Calculated properties

According to r2SCAN-D4 on a saddle from the learned potential OrbMol-v2, the gas-phase oxidative addition Mo(CH2CHCHCH2)2 + HCl → MoH(CH2CHCHCH2)2Cl (remark: not checked against measurements; DFT didn't confirm this saddle) has a transition-state electronic energy relative to the separated reactants, triplet path of -3.9 kJ mol⁻¹. At the r2SCAN-D4 on a saddle from the learned potential OrbMol-v2 level, the gas-phase reaction MoH2Cp2 + cyclo[NHSiH2NHSiH2] → MoH(NHSiH2NHSiH3)Cp2 (second reactant: a molecular model of a silazane ring of two Si; surface modeled: silicon nitride) (remark: not checked against measurements; DFT didn't confirm this saddle; a structure keeps a stray imaginary mode) shows an electronic energy of the singlet transition state relative to the separated reactants of 142.6 kJ mol⁻¹. At the PW6B95-D3(BJ) on a saddle from the learned potential OrbMol-v2 level, the gas-phase ligand exchange Ti(N(CH3)2)2Cl2 + Zn(C2H5)2 → Ti(N(CH3)2)2(C2H5)Cl + Zn(C2H5)Cl (remark: not checked against measurements; DFT didn't confirm this saddle) shows an electronic energy of the singlet transition state relative to the separated reactants of -24.6 kJ mol⁻¹.